{"formula": "V2CoIr2CuAl2", "sg": "P-4m2", "xc": "r2SCAN + SOC", "magnetocrystalline anisotropy coefficient [MJ/m³]": 0.60, "magnetic anisotropy energy (MAE) [meV per magnetic atom]": 0.40, "anisotropy field Ba [T]": 5.8, "dimensionless magnetic hardness (κ)": 3.31, "BH_max limit [kJ/m³]": 14}
{"formula": "Y2Fe3Rh", "sg": "P6_3/mmc", "xc": "r2SCAN + SOC", "magnetocrystalline anisotropy coefficient [MJ/m³]": -0.33, "magnetic anisotropy energy (MAE) [meV per magnetic atom]": -0.070}
{"formula": "Tl3Bi2CrSe6", "sg": "C2/m", "xc": "r2SCAN + SOC", "magnetocrystalline anisotropy coefficient [MJ/m³]": 0.019, "magnetic anisotropy energy (MAE) [meV per magnetic atom]": 0.038}
{"formula": "MnCoRh4Ga2", "sg": "P4/mmm", "xc": "r2SCAN + SOC", "magnetocrystalline anisotropy coefficient [MJ/m³]": 0.15, "magnetic anisotropy energy (MAE) [meV per magnetic atom]": 0.050, "anisotropy field Ba [T]": 0.44, "dimensionless magnetic hardness (κ)": 0.51, "BH_max limit [kJ/m³]": 146}
{"formula": "V2Mn4Al3", "sg": "P-3m1", "xc": "r2SCAN + SOC", "magnetocrystalline anisotropy coefficient [MJ/m³]": -0.30, "magnetic anisotropy energy (MAE) [meV per magnetic atom]": -0.040}
{"formula": "CrNiP2", "sg": "Pmc2_1", "xc": "r2SCAN + SOC", "magnetocrystalline anisotropy coefficient [MJ/m³]": 0.044, "magnetic anisotropy energy (MAE) [meV per magnetic atom]": 0.013}
{"formula": "CsTlMoCl6", "sg": "P312", "xc": "r2SCAN + SOC", "magnetocrystalline anisotropy coefficient [MJ/m³]": -0.18, "magnetic anisotropy energy (MAE) [meV per magnetic atom]": -0.36}
{"formula": "VFeCo2", "sg": "P4/mmm", "xc": "r2SCAN + SOC", "magnetocrystalline anisotropy coefficient [MJ/m³]": 0.62, "magnetic anisotropy energy (MAE) [meV per magnetic atom]": 0.043, "anisotropy field Ba [T]": 2.1, "dimensionless magnetic hardness (κ)": 1.19, "BH_max limit [kJ/m³]": 108}
{"formula": "Sc6MnSb2", "sg": "P-62m", "xc": "r2SCAN + SOC", "magnetocrystalline anisotropy coefficient [MJ/m³]": 0.0009, "magnetic anisotropy energy (MAE) [meV per magnetic atom]": 0.0012}
{"formula": "Mn2WO5", "sg": "C2/c", "xc": "r2SCAN + SOC", "magnetocrystalline anisotropy coefficient [MJ/m³]": 0.068, "magnetic anisotropy energy (MAE) [meV per magnetic atom]": 0.020}
{"formula": "VFeAl", "sg": "I4mm", "xc": "r2SCAN + SOC", "magnetocrystalline anisotropy coefficient [MJ/m³]": 0.22, "magnetic anisotropy energy (MAE) [meV per magnetic atom]": 0.027, "anisotropy field Ba [T]": 2.5, "dimensionless magnetic hardness (κ)": 2.36, "BH_max limit [kJ/m³]": 10}
{"formula": "Fe4Ni15Sn", "sg": "P4/mmm", "xc": "r2SCAN + SOC", "magnetocrystalline anisotropy coefficient [MJ/m³]": -0.14, "magnetic anisotropy energy (MAE) [meV per magnetic atom]": -0.011}
{"formula": "Ti2CoIr2CuIn2", "sg": "P-4m2", "xc": "r2SCAN + SOC", "magnetocrystalline anisotropy coefficient [MJ/m³]": -0.23, "magnetic anisotropy energy (MAE) [meV per magnetic atom]": -0.17}
{"formula": "MoMnCo2", "sg": "P4/mmm", "xc": "r2SCAN + SOC", "magnetocrystalline anisotropy coefficient [MJ/m³]": -0.23, "magnetic anisotropy energy (MAE) [meV per magnetic atom]": -0.025}
{"formula": "Fe5Ni3", "sg": "Fmmm", "xc": "r2SCAN + SOC", "magnetocrystalline anisotropy coefficient [MJ/m³]": 0.67, "magnetic anisotropy energy (MAE) [meV per magnetic atom]": 0.048, "anisotropy field Ba [T]": 0.81}
{"formula": "TiW3Fe8", "sg": "P3m1", "xc": "r2SCAN + SOC", "magnetocrystalline anisotropy coefficient [MJ/m³]": -0.45, "magnetic anisotropy energy (MAE) [meV per magnetic atom]": -0.054}
{"formula": "Ba3V2Se3S4", "sg": "P6_3", "xc": "r2SCAN + SOC", "magnetocrystalline anisotropy coefficient [MJ/m³]": 0.027, "magnetic anisotropy energy (MAE) [meV per magnetic atom]": 0.054}
{"formula": "WFe2B4", "sg": "Immm", "xc": "r2SCAN + SOC", "magnetocrystalline anisotropy coefficient [MJ/m³]": 0.69}
{"formula": "Mn3RuS6", "sg": "R-3", "xc": "r2SCAN + SOC", "magnetocrystalline anisotropy coefficient [MJ/m³]": -0.70, "magnetic anisotropy energy (MAE) [meV per magnetic atom]": -0.25}
{"formula": "Y3Co2Zn4", "sg": "C2/m", "xc": "r2SCAN + SOC", "magnetocrystalline anisotropy coefficient [MJ/m³]": 0.025, "magnetic anisotropy energy (MAE) [meV per magnetic atom]": 0.014}
{"formula": "LiRaVF6", "sg": "C2", "xc": "r2SCAN + SOC", "magnetocrystalline anisotropy coefficient [MJ/m³]": 0.021, "magnetic anisotropy energy (MAE) [meV per magnetic atom]": 0.018}
{"formula": "SrFeCoSi2", "sg": "I-4m2", "xc": "r2SCAN + SOC", "magnetocrystalline anisotropy coefficient [MJ/m³]": -0.063, "magnetic anisotropy energy (MAE) [meV per magnetic atom]": -0.017}
{"formula": "Sc3FeGa5", "sg": "Amm2", "xc": "r2SCAN + SOC", "magnetocrystalline anisotropy coefficient [MJ/m³]": 0.12, "magnetic anisotropy energy (MAE) [meV per magnetic atom]": 0.11}
{"formula": "MnV2Te4", "sg": "C2/m", "xc": "r2SCAN + SOC", "magnetocrystalline anisotropy coefficient [MJ/m³]": 0.86, "magnetic anisotropy energy (MAE) [meV per magnetic atom]": 0.32, "anisotropy field Ba [T]": 3.6, "dimensionless magnetic hardness (κ)": 1.75, "BH_max limit [kJ/m³]": 70}